Simulation summary

With AM05, we obtain for Np4As3P (Im-3m) (remark: doubtful: it includes the strain energy of another functional's geometry) an energy of mixing from NpAs and NpP in the Pm-3m structure of 13.28 meV/atom.